Simulation summary

crystal; space group; theory; wavelength (dip in reflectance) [nm]; reflectance (dip in reflectance) [%]
Zr3Rh2Cu; P4/mmm; r²SCAN; 440; 30
Ba2Pd3AgGa4; P-4m2; r²SCAN; 650; 68
TcAuAl2; P4/mmm, No. 123; r²SCAN; 460; 32
V2Ni3Ga; Cmmm; r²SCAN; 630; 54